According to MACE-MPA-0 (machine-learned potential), TiSnSi2O8 (Pmmm) (remark: doubtful: the cell and its end members may not have kept one structure) has an energy of mixing from TiSiO4 and SnSiO4 in the Pmmm structure of 15.65 meV/atom.